Simulation summary

AlN (P6₃mc), ordered alloy formed by replacing 1 out of every 8 N atoms with C, wurtzite structure, neutral Al8N7C cell of symmetry Cm, in shear on (10-10) along [-12-10], other stresses relaxed / r²SCAN (remark: the cell distorts with no load, and only one orientation of that was followed) / relative change in shear-plane spacing at 21% shear strain: 1.9 % / relative change in shear-plane spacing at 22.8% shear strain: 2.1 % / relative change in shear-plane spacing at 24.5% shear strain: 2.3 %
Ta (Im3̄m), fully relaxed (110)[001] shear deformation / r²SCAN (remark: past the first instability in r2SCAN) / relative change in shear-plane spacing at 38.5% shear strain: 11.8 %
WSi₂ (I4/mmm), C11b-type, under equal biaxial tensile strains in (110), zero stress normal to the plane / r²SCAN (remark: past the first instability in r2SCAN) / out-of-plane strain at 10% biaxial strain: -3.0 % / out-of-plane strain at 12% biaxial strain: -3.6 % / out-of-plane strain at 14% biaxial strain: -4.3 % / out-of-plane strain at 16% biaxial strain: -5.0 % / out-of-plane strain at 18% biaxial strain: -5.9 %
Fe (Im3̄m), fully relaxed (110)[11̄1] shear deformation / GGA-PBEsol / relative change in shear-plane spacing at 1.4% shear strain: 0.0 % / relative change in shear-plane spacing at 3.5% shear strain: 0.1 % / relative change in shear-plane spacing at 7% shear strain: 0.4 % / relative change in shear-plane spacing at 10.5% shear strain: 1.0 % / relative change in shear-plane spacing at 14% shear strain: 1.8 % / relative change in shear-plane spacing at 17.5% shear strain: 2.6 %
GaN (P6₃mc), wurtzite, (0001)[21̄1̄0] shear, all other stress components relaxed / r²SCAN / relative change in shear-plane spacing at 21% shear strain: 0.5 % / relative change in shear-plane spacing at 24.5% shear strain: 0.6 % / relative change in shear-plane spacing at 28% shear strain: 0.7 % / relative change in shear-plane spacing at 31.5% shear strain: 0.6 % / relative change in shear-plane spacing at 35% shear strain: 0.5 %
Al2O3 (R-3c), corundum-type structure, in shear on (01-12) along [0-111], other stresses relaxed / r²SCAN / relative change in shear-plane spacing at 18.4% shear strain: 4.9 % / relative change in shear-plane spacing at 18.8% shear strain: 5.7 % / relative change in shear-plane spacing at 19.2% shear strain: 12.3 % / relative change in shear-plane spacing at 21% shear strain: 15.8 %
RuAl (Pm-3m), in biaxial tension in (110), equal strains in the plane, free along its normal / r²SCAN (remark: run without spin, though a magnetic state lies lower at the highest stress) / out-of-plane strain at 0.8% biaxial strain: -0.6 % / out-of-plane strain at 2% biaxial strain: -1.4 % / out-of-plane strain at 4% biaxial strain: -2.7 % / out-of-plane strain at 6% biaxial strain: -4.2 %
Mo (Im3̄m), biaxial tension, εxx = εyy, σzz = 0, z ⊥ (110) / r²SCAN / out-of-plane strain at 10% biaxial strain: -9.8 % / out-of-plane strain at 11% biaxial strain: -11.3 % / out-of-plane strain at 12% biaxial strain: -12.8 %
GaAs (F-43m), under a constant hydrostatic pressure of 4 GPa, in shear on (111) along [11-2], other stresses relaxed, stress and strain counted from the hydrostatic state / r²SCAN / relative change in shear-plane spacing at 21% shear strain: 0.0 % / relative change in shear-plane spacing at 24.5% shear strain: -0.1 % / relative change in shear-plane spacing at 28% shear strain: -0.4 % / relative change in shear-plane spacing at 31.5% shear strain: -0.8 % / relative change in shear-plane spacing at 35% shear strain: -1.2 % / relative change in shear-plane spacing at 38.5% shear strain: -1.6 %
Al (Fm-3m), in biaxial tension in (110), equal strains in the plane, free along its normal / r²SCAN (remark: past the first instability in r2SCAN) / out-of-plane strain at 14% biaxial strain: -6.5 % / out-of-plane strain at 16% biaxial strain: -7.1 % / out-of-plane strain at 18% biaxial strain: -7.6 % / out-of-plane strain at 20% biaxial strain: -8.1 % / out-of-plane strain at 22% biaxial strain: -8.6 %
Au (Fm3̄m), fully relaxed (001)[110] shear deformation / r²SCAN (remark: past the first instability in r2SCAN) / relative change in shear-plane spacing at 10.5% shear strain: 3.6 % / relative change in shear-plane spacing at 12.2% shear strain: 4.4 % / relative change in shear-plane spacing at 14% shear strain: 5.2 % / relative change in shear-plane spacing at 15.8% shear strain: 6.0 % / relative change in shear-plane spacing at 17.5% shear strain: 6.7 %
MgO (Fm3̄m), fully relaxed (111)[112̄] shear deformation / r²SCAN (remark: past the first instability in r2SCAN) / relative change in shear-plane spacing at 42% shear strain: 10.9 % / relative change in shear-plane spacing at 45.5% shear strain: 12.3 % / relative change in shear-plane spacing at 49% shear strain: 13.6 %
Si (Fd3̄m), biaxial tension, εxx = εyy, σzz = 0, z ⊥ (111) / r²SCAN / out-of-plane strain at 0.8% biaxial strain: -0.3 % / out-of-plane strain at 2% biaxial strain: -0.8 % / out-of-plane strain at 4% biaxial strain: -1.5 % / out-of-plane strain at 6% biaxial strain: -2.0 % / out-of-plane strain at 8% biaxial strain: -2.6 % / out-of-plane strain at 10% biaxial strain: -3.0 %
AlNi (Pm3̄m), fully relaxed (123)[1̄1̄1] shear deformation / r²SCAN / relative change in shear-plane spacing at 21% shear strain: 4.5 % / relative change in shear-plane spacing at 24.5% shear strain: 5.1 % / relative change in shear-plane spacing at 28% shear strain: 5.6 % / relative change in shear-plane spacing at 29.8% shear strain: 5.8 % / relative change in shear-plane spacing at 31.5% shear strain: 5.9 % / relative change in shear-plane spacing at 35% shear strain: 6.1 %
SiC (P6₃mc), 4H, (112̄2)[112̄3̄] shear, all other stress components relaxed / r²SCAN / relative change in shear-plane spacing at 35% shear strain: 16.5 %
W (Im3̄m), fully relaxed (110)[11̄1] shear deformation / r²SCAN / relative change in shear-plane spacing at 1.4% shear strain: 0.0 % / relative change in shear-plane spacing at 3.5% shear strain: 0.1 % / relative change in shear-plane spacing at 7% shear strain: 0.4 % / relative change in shear-plane spacing at 10.5% shear strain: 1.0 % / relative change in shear-plane spacing at 14% shear strain: 1.8 % / relative change in shear-plane spacing at 17.5% shear strain: 2.7 %
CoSi₂ (Fm3̄m), fluorite-type structure, under a constant hydrostatic pressure of 4 GPa, in shear on (001) along [110], other stresses relaxed, stress and strain counted from the hydrostatic state / r²SCAN (remark: past the first instability in r2SCAN) / relative change in shear-plane spacing at 14% shear strain: -1.5 %
TaN (P-6m2), WC-type structure, in shear on (10-11) along [-12-10], other stresses relaxed / r²SCAN / relative change in shear-plane spacing at 21% shear strain: 3.5 %
Rh (Fm-3m), in shear on (110) along [001], other stresses relaxed / r²SCAN (remark: run without spin, though a magnetic state lies lower at the highest stress; past the first instability in r2SCAN) / relative change in shear-plane spacing at 31.5% shear strain: 1.2 %
TiN (Fm3̄m), fully relaxed (111)[1̄1̄2] shear deformation / r²SCAN (remark: past the first instability in r2SCAN) / relative change in shear-plane spacing at 17.5% shear strain: 2.9 % / relative change in shear-plane spacing at 21% shear strain: 4.1 % / relative change in shear-plane spacing at 24.5% shear strain: 5.4 % / relative change in shear-plane spacing at 28% shear strain: 6.8 %
TiSrO₃ (Pm3̄m), cubic perovskite-type, shear loading on the (110)[001] system, other σij = 0 / r²SCAN (remark: in r2SCAN the structure is unstable, or nearly so, even before it's strained) / relative change in shear-plane spacing at 1.4% shear strain: 0.0 % / relative change in shear-plane spacing at 3.5% shear strain: 0.0 % / relative change in shear-plane spacing at 7% shear strain: 0.2 % / relative change in shear-plane spacing at 10.5% shear strain: 0.4 % / relative change in shear-plane spacing at 14% shear strain: 0.8 % / relative change in shear-plane spacing at 17.5% shear strain: 1.3 %